trigonal W<sub>2</sub>VTe<sub>4</sub>Se<sub>2</sub> (space group P3m1) by rVV10 → largest local spin magnetic moment μ<sub>spin</sub> 1.076 Bohr magnetons
trigonal BaRhBiO<sub>6</sub> (space group P312) by HSE → largest local spin magnetic moment μ<sub>spin</sub> 1.142 Bohr magnetons